Calculated properties

r²SCAN on r²SCAN+rVV10 geometries run on a free-standing (101) film of 6 cation layers cut from tetragonal (P42/nmc) HfO2, indexed on a 3.6 × 3.6 × 5.2 Å cell, bare, doped with 1 Ca for Hf and 1 O vacancy per 45 Å² cell, dopants in the outermost cation layer (remark: the same calculation in r2SCAN+rVV10 missed its lab check; includes the doped film's leaving its phase; the doped film is only metastable with the dopants in the middle) finished: segregation energy from the film's middle (negative if favorable) = -2.449 eV per Ca
r²SCAN-D4/SMD//B3LYP-D4 run on aqueous cleavage of the Si-O bond of Si(OSi(OH)3)2F-OSi(OH)3 (a cluster model of SiO2) by water, neat H₂O, 3 added explicit H₂O, associative route other than the lowest-lying one located (remark: this method missed its lab check) finished: activation free energy at 25 °C (largest rise from the reactants or any earlier minimum) = 69.1 kJ mol⁻¹
PBE0-D3(BJ)/SMD//B3LYP-D4 run on aqueous-phase oxidation of Ge(SiH3)2F-SiH3 (a cluster representing SiGe) at the Ge-Si bond by the HO2⁻ ion, 3 additional explicit water molecules, 1 M etchant, stepwise oxidation (remark: this method missed its lab check) finished: Gibbs free energy of the reactant complex relative to the separated reactants at 25 °C = 13.0 kJ mol⁻¹, relative Gibbs free energy of Int1 (bond unbroken, 25 °C, separated reactants = 0) = -8.4 kJ mol⁻¹, G_rel(TS2) at 25 °C (Ge–Si bond rupture, isolated reactants = 0) = 13.0 kJ mol⁻¹, Gibbs free energy of the second intermediate (bond cleaved, nothing in its place) relative to the separated reactants at 25 °C = -6.7 kJ mol⁻¹, Gibbs energy of the third transition state relative to the separated reactants (Ge-O forms and O-O breaks, 25 °C) = 21.6 kJ/mol, G(product complex) − G(separated reactants) at 25 °C = -431.5 kJ mol⁻¹
binary-encounter-Bethe (BEB) theory on Hartree-Fock orbitals with an ωB97M-V threshold run on gaseous ZrF4(CO), name: carbonyltetrafluorozirconium (remark: not checked against measurements; its ionization threshold is unsure; Hartree-Fock's electronic state may differ from DFT's) finished: σ_ion (total, electron impact, 200 eV) = 8.56 Å², σ_ion (total, electron impact, 500 eV) = 5.72 Å², σ_ion (total, electron impact, 1000 eV) = 3.66 Å²
ωB97M-V run on gas-phase reaction Hf(NiPr2)4 → HfH(NiPr2)3 + iPrN=CMe2 (remark: not checked against measurements) finished: ΔH^‡(298 K), single step = 157.0 kJ mol⁻¹, ΔG^‡ for one step at 298 K, 1 bar = 163 kJ mol⁻¹, ΔG^‡ for one step at 500 K, 1 bar = 166 kJ mol⁻¹, ΔG^‡ for one step at 700 K, 1 bar = 168 kJ mol⁻¹, activation entropy ΔS‡ at T = 298 K and p = 1 bar for a single step = -21 J/(mol K)
r²SCAN-D4//ωB97X-D3(BJ) run on gas-phase dissociative ionization e⁻ + HfMeF → HfF⁺ + CH3 + 2 e⁻ (remark: not checked against measurements; the spin-orbit correction may lower a closed shell slightly too much) finished: thermochemical reaction threshold ΔE(0 K) = 9.96 eV
ωB97X-D3(BJ) run on gaseous WCl5(SH)⁻, doublet, anion of: pentachloro(sulfanyl)tungsten finished: maximum Hirshfeld atomic spin population for Cl = 0.08, Hirshfeld spin population on the sulfanyl ligand = 0.01
r²SCAN (VASP) run on silicon (space group No. 227), S substituting for Si at the (111) coherent twin boundary, defect charge 0, its bulk site taken as zero (remark: not checked against measurements) finished: segregation energy in a hexagonally stacked layer 1.2 Å from the fault centre = 0.023 eV, E_site at d = 2.0 Å from the fault center (cubic layer) = -0.144 eV, E_site at d = 4.3 Å from the fault center (cubic layer) = 0.049 eV, E_site at d = 5.1 Å from the fault center (cubic layer) = 0.026 eV, E_site at d = 7.5 Å from the fault center (cubic layer) = -0.002 eV
ωB97M-V without VV10//ωB97X-D3(BJ) run on gaseous Ti(NH3), name: amminetitanium finished: permanent dipole moment = 4.38 D
r²SCAN run on Σ9 (114)[1-10] symmetric tilt grain boundary in bcc W, pulled along its normal at 0 K with the lateral lattice held, 34-site bicrystal 4.5 Å across at its narrowest with boundaries 13 Å apart, 520 eV cutoff, strain counted from the clean bicrystal's length finished: distance between the W-W neighbours that the load stretches most (at the highest stress) = 4.12 Å, radius of the largest void, to the nearest nucleus (at the highest stress) = 2.5 Å, largest lateral slip between neighbouring atoms (at the highest stress) = 0.4 Å
optB86b-vdW on r²SCAN geometries run on MoP (space group P-6m2), Co migration by the vacancy mechanism, on P's site, paired with a vacancy of P (remark: not checked against measurements) finished: E_b(solute–vacancy), with E_b > 0 for attraction = -0.01 eV
PBE0-D3(BJ)//ωB97X-D3(BJ) run on gaseous Cu(vtms)⁻, singlet, in loosely held pieces, anion of: (vinyltrimethylsilane)copper finished: singlet–triplet splitting ΔE_ST (triplet minus singlet, no ZPE) = 0.40 eV
r²SCAN run on an extra V atom in amorphous TiN, relaxed from the largest voids, mean over sites (remark: not checked against measurements; a learned potential made the glass) finished: solution energy relative to bulk V = -0.25 eV
harmonic transition-state theory on RPBE//rev-vdW-DF2 run on surface reaction C5* (ring) → CCCCC* on Ru(0001), ring-C5: a ring of bare carbon atoms finished: log10 k_f(200 °C) in s⁻¹ = 9.4, log10 k_f(300 °C) in s⁻¹ = 10.1, log10 k_f(400 °C) in s⁻¹ = 10.6, log10 of the reverse rate coefficient in s⁻¹ at 300 °C = -4.2
r²SCAN run on ditantalum silicide (space group No. 140) (remark: not checked against measurements) finished: relative Fermi surface area of closed electron-like pockets = 59 %, S_F,open/S_F,total = 33 %, closed hole pockets, proportion of FS area = 7 %
r²SCAN with HSE06 band edges run on wurtzite aluminum nitride, Mn-for-Al substitution (remark: such peaks were too low in GaN; this method missed its lab check on levels) finished: emission peak energy for radiative electron capture in charge state 0 = 2.13 eV
binary-encounter-Bethe (BEB) theory on Hartree-Fock orbitals with an ωB97M-V threshold run on gaseous IrMe2, name: dimethyliridium (remark: not checked against measurements; Hartree-Fock's electronic state may differ from DFT's) finished: σ_ion (total, electron impact, 8 eV) = 0.00318 Å², σ_ion (total, electron impact, 10 eV) = 0.238 Å², σ_ion (total, electron impact, 12 eV) = 0.942 Å², σ_ion (total, electron impact, 15 eV) = 2.46 Å², σ_ion (total, electron impact, 20 eV) = 5.45 Å², σ_ion (total, electron impact, 30 eV) = 9.31 Å²
r²SCAN+rVV10 with HSE06 band edges run on gamma-indium monoselenide, Sn-for-Se substitution, at the 3a Wyckoff position, CN = 3 (In), d_avg = 2.65 Å, growth conditions most favourable for incorporation, Δμ(Sn) = -0.15 eV, Δμ(Se) = -1.31 eV, zero = pure element (remark: not checked against measurements) finished: defect formation energy of the -1 charge state for E_F at the valence band edge = 2.48 eV, defect formation energy of the -2 charge state for E_F at the valence band edge = 3.61 eV
transition-state theory on rev-vdW-DF2//r²SCAN+rVV10 run on clean GaAs(001) beta2(2x4), reaction In(CH3)3(g) → In(CH3)2* + CH3* (dissociative adsorption) at the two atoms of one dimer (bare As and bare As), upper dimer, 2.55 nm² supercell (remark: r2SCAN+rVV10 missed its lab check on barriers) finished: log10(rate/s⁻¹) per free site from the gas at 1 Torr, 400 °C = -4.0, log10(rate/s⁻¹) per free site from the gas at 1 Torr, 550 °C = -3.1, log10(rate/s⁻¹) per free site from the gas at 1 Torr, 700 °C = -2.4, log10 of the rate constant in s⁻¹ from the adsorbed state at 400 °C = 4.4, log10 of the rate constant in s⁻¹ from the adsorbed state at 550 °C = 5.9, log10 of the rate constant in s⁻¹ from the adsorbed state at 700 °C = 7.0
CCSD(T)//ωB97X-D3(BJ) run on gas-phase dissociative ionization e⁻ + InMe2(nPr) → InMe(nPr) + CH3⁺ + 2 e⁻ (remark: not checked against measurements) finished: thermochemical reaction threshold ΔE(0 K) = 12.52 eV
RPBE run on the asymmetric 61° grain boundary (2 4 -3)/(-1 -5 3) in C54 TiSi2, with a the shortest axis and c the longest (remark: not checked against measurements) finished: grain boundary energy = 1.31 J/m^2
rev-vdW-DF2 on r²SCAN+rVV10 geometries run on single Ir atom on freestanding pristine monolayer 1T-ZrS2 (remark: the same calculation in r2SCAN+rVV10 missed its lab check; may not be converged) finished: E_TS − E_free atom for penetration through the sheet = -3.81 eV
r²SCAN run on Si (Fd-3m) with Bi on 1.85% of the Si sites (9.2×10²⁰ cm⁻³), periodic array of neutral dopants, at the undoped r2SCAN lattice, no spin-orbit coupling (remark: the same calculation in HSE06 missed its lab check) finished: optical mass m_opt of the unperturbed host bands filled to the same electron concentration = 0.363 m_e, bare plasma frequency ω_p of the pristine host under rigid-band n-type doping to the same carrier density = 1.87 eV
rev-vdW-DF2 on r²SCAN+rVV10 geometries run on amorphous hydrogenated silicon carbonitride (a-SiCN:H) containing 39 at.% hydrogen (Si36N22C28H54 model), reaction Si-CH3 + H2S → Si-SH + CH4 of one molecule with one Si-CH3 bond, Si–C scission at a site chosen as representative, 1.85 Å bond, target Si bound to 1 H, 2 N and 1 C, leaving-group C to 3 H and 1 Si at 110°, 111° and 111° to the cleaved bond (remark: barely checked against measurements; the glass is a bond-switching model; probably about 0.2 eV too low, to judge by coupled cluster on molecules) finished: energy of the transition state with respect to the separated reactants (free molecule and glass) = 1.97 eV, activation energy relative to the molecule's lowest-energy state next to the bond = 2.45 eV
HSE run on monoclinic gallium oxide, Fe-for-Ga substitution, charge 0, spin 5/2, on the Ga site with 6 O at a mean 2.00 Å, about Cs symmetry, nucleus: Ga with 4 O at 1.83 to 1.86 Å, 3.3 Å from the atom with the most spin, mean of 2 alike (remark: the isotropic part lacks core polarization) finished: isotropic hyperfine parameter a(⁶⁹Ga) = 5.01 MHz, Ga-69 dipolar hyperfine constant A_dip (A∥ = A_iso + 2A_dip) = 0.74 MHz
r²SCAN run on non-crystalline In–Ga–Zn oxide with [In]:[Ga]:[Zn] = 1:4:1, O atom (bonded to 1 In, 1 Ga and 2 Zn; 2.65 Å from the defect) at an O vacancy holding one H (charge -1; as H on metal; the missing O was bonded to 1 In and 2 Ga; nearest metals Ga at 1.5 Å, In at 1.6 Å, Ga at 2.3 Å, Ga at 3.3 Å and Zn at 3.6 Å) (remark: not checked against measurements; a learned potential made the glass; metals trap two of the electrons, and in HSE06 such forms are almost never as stable as charge +1; without the cell's charged background, about 0.2 eV higher per unit of positive charge; with the core hole its sign may differ) finished: initial-state O 1s core-level shift (CLS) from the mean O binding energy in the defect-free film = -0.20 eV, initial-state O 1s core-level binding energy shift relative to the same atom in the defect-free structure = -0.28 eV
optB88-vdW//rev-vdW-DF2 run on decomposition of surface-bound AlF2 to surface-bound AlF and fluorine adatom on Ir(111) (remark: this method puts whole depositions too far uphill) finished: ΔE of reaction with adsorbates at infinite separation = 1.12 eV
LAK on r²SCAN geometries run on amorphous In-Ga-Zn oxide (In:Ga:Zn = 5:1:3), Zn atom (bonded to 4 O; 2.94 Å from the defect) at interstitial H (charge -1; as H on metal; nearest metals Zn at 1.6 Å, Zn at 1.7 Å, Zn at 2.9 Å, In at 2.9 Å and Ga at 3.0 Å) (remark: such values missed their lab check; a learned potential made the glass; usually not the lowest form at this charge) finished: electric quadrupole interaction constant C_Q(⁶⁷Zn) = -22.2 MHz
a mean-field microkinetic model on RPBE//rev-vdW-DF2 (worse than guessing on published processes) run on thermal ALD of Mo on Mo(110) from Mo(PhMe)2, then H2O, doses: 10 Pa for 2 s then 100 Pa for 10 s, with 5 s purges (remark: this model missed its lab check; the model has no sink for the precursor's carbon, so any that stays limits growth; saturation is unsure, as dense layers rebuild the surface; no growth of Mo; that may be false, as this functional puts deposition too far uphill) finished: net Mo GPC at 100 °C = 0.00 atoms/nm², net Mo GPC at 300 °C = 0.00 atoms/nm², net Mo GPC at 400 °C = 0.015 atoms/nm²
RPBE on r²SCAN geometries run on Nb2N (space group P-31m), Al on Nb's site, rich limits set by the pure elements or spontaneous vacancies, ignoring other compounds (remark: not checked against measurements) finished: heat of solution of bulk aluminum at the Nb-rich limit = 1.23 eV, heat of solution of bulk aluminum at the N-rich limit = 0.01 eV
HSE06 ΔSCF on r²SCAN geometries run on boron nitride (space group No. 216), S-for-N substitution, charge +1, atom: B with 3 N at 1.53 Å and 1 S at 1.78 Å, 1.8 Å from the defect (remark: such values missed their lab check, which had only other elements) finished: B 1s BE shift vs. pristine crystal = 0.58 eV
scalar-relativistic CCSD(T) run on pair of neutral Xe and Ba atoms in vacuum, zero of energy at infinitely separated atoms, lowest electronic state obtained (remark: not checked against measurements) finished: pair interaction energy at an interatomic distance of 4 Å = 0.095 eV, pair interaction energy at an interatomic distance of 4.4 Å = 0.037 eV